DFT results

compound, symmetry, functional, result
orthorhombic ZnFeF5·2H2O, "Imma, no. 74", r²SCAN+U, "√⟨u_a²⟩ of O at 298 K 0.123 Å; O rms displacement from equilibrium along b, ⟨u_b²⟩^(1/2), at 298 K 0.218 Å; u_rms of O along c at 298 K 0.113 Å; √⟨u_a²⟩ of H at 298 K 0.161 Å; H rms displacement from equilibrium along b, ⟨u_b²⟩^(1/2), at 298 K 0.226 Å; u_rms of H along c at 298 K 0.179 Å"
orthorhombic Li3CrO4 (lithium chromate(V)), "P212121, no. 19", r²SCAN+U, "√⟨u_a²⟩ of Li at 298 K 0.125 Å; Li rms displacement from equilibrium along b, ⟨u_b²⟩^(1/2), at 298 K 0.110 Å; u_rms of Li along c at 298 K 0.111 Å; √⟨u_a²⟩ of Cr at 298 K 0.079 Å; Cr rms displacement from equilibrium along b, ⟨u_b²⟩^(1/2), at 298 K 0.078 Å; u_rms of Cr along c at 298 K 0.079 Å"
orthorhombic Ba4Mn3O7(BO3), "Amm2, no. 38", r²SCAN+U, "√⟨u_a²⟩ of B at 298 K 0.077 Å; B rms displacement from equilibrium along b, ⟨u_b²⟩^(1/2), at 298 K 0.146 Å; u_rms of B along c at 298 K 0.073 Å; √⟨u_a²⟩ of O at 298 K 0.091 Å; O rms displacement from equilibrium along b, ⟨u_b²⟩^(1/2), at 298 K 0.129 Å; u_rms of O along c at 298 K 0.110 Å"
monoclinic ordered Ba0.2Ca0.8Se, "C2/m, no. 12", r²SCAN+rVV10, "√⟨u_a²⟩ of Se at 298 K 0.094 Å; Se rms displacement from equilibrium along b, ⟨u_b²⟩^(1/2), at 298 K 0.094 Å; u_rms of Se along c at 298 K 0.094 Å"
monoclinic Ca2GaIrO6, "P21/c, no. 14", r2SCAN, "√⟨u_a²⟩ of Ir at 298 K 0.051 Å; Ir rms displacement from equilibrium along b, ⟨u_b²⟩^(1/2), at 298 K 0.050 Å; u_rms of Ir along c at 298 K 0.049 Å; √⟨u_a²⟩ of O at 298 K 0.078 Å; O rms displacement from equilibrium along b, ⟨u_b²⟩^(1/2), at 298 K 0.079 Å; u_rms of O along c at 298 K 0.078 Å"
orthorhombic Sr2FeO3, "Immm, no. 71", r²SCAN+U, "√⟨u_a²⟩ of Sr at 298 K 0.076 Å; Sr rms displacement from equilibrium along b, ⟨u_b²⟩^(1/2), at 298 K 0.080 Å; u_rms of Sr along c at 298 K 0.071 Å; √⟨u_a²⟩ of Fe at 298 K 0.081 Å; Fe rms displacement from equilibrium along b, ⟨u_b²⟩^(1/2), at 298 K 0.062 Å; u_rms of Fe along c at 298 K 0.070 Å"
BaMgS2, Pmmn, r²SCAN+rVV10, "√⟨u_a²⟩ of S at 298 K 0.107 Å; S rms displacement from equilibrium along b, ⟨u_b²⟩^(1/2), at 298 K 0.093 Å; u_rms of S along c at 298 K 0.098 Å"
Sr7Sn(BO3)6, R-3, r2SCAN, u_rms of Sr along c at 298 K 0.089 Å; rms displacement of Sr perpendicular to c at 298 K 0.097 Å; u_rms of Sn along c at 298 K 0.065 Å; rms displacement of Sn perpendicular to c at 298 K 0.068 Å; u_rms of B along c at 298 K 0.080 Å; rms displacement of B perpendicular to c at 298 K 0.084 Å
Pb2OClF, Cmme, r2SCAN, "√⟨u_a²⟩ of Pb at 298 K 0.114 Å; Pb rms displacement from equilibrium along b, ⟨u_b²⟩^(1/2), at 298 K 0.109 Å; u_rms of Pb along c at 298 K 0.115 Å; √⟨u_a²⟩ of O at 298 K 0.103 Å; O rms displacement from equilibrium along b, ⟨u_b²⟩^(1/2), at 298 K 0.116 Å; u_rms of O along c at 298 K 0.113 Å"
CaMgGe2O6, C2/c, r2SCAN, "√⟨u_a²⟩ of Ca at 298 K 0.092 Å; Ca rms displacement from equilibrium along b, ⟨u_b²⟩^(1/2), at 298 K 0.077 Å; u_rms of Ca along c at 298 K 0.081 Å; √⟨u_a²⟩ of Mg at 298 K 0.076 Å; Mg rms displacement from equilibrium along b, ⟨u_b²⟩^(1/2), at 298 K 0.076 Å; u_rms of Mg along c at 298 K 0.072 Å"
trigonal ordered AgIn0.5Al0.5O2, "P-3m1, no. 164", r2SCAN, u_rms of Ag along c at 298 K 0.069 Å; rms displacement of Ag perpendicular to c at 298 K 0.109 Å; u_rms of In along c at 298 K 0.086 Å; rms displacement of In perpendicular to c at 298 K 0.065 Å; u_rms of Al along c at 298 K 0.074 Å; rms displacement of Al perpendicular to c at 298 K 0.074 Å
monoclinic Cr2(PO4)(P2O7), "C2/c, no. 15", r²SCAN+U, "√⟨u_a²⟩ of Cr at 298 K 0.063 Å; Cr rms displacement from equilibrium along b, ⟨u_b²⟩^(1/2), at 298 K 0.062 Å; u_rms of Cr along c at 298 K 0.060 Å; √⟨u_a²⟩ of P at 298 K 0.065 Å; P rms displacement from equilibrium along b, ⟨u_b²⟩^(1/2), at 298 K 0.062 Å; u_rms of P along c at 298 K 0.064 Å"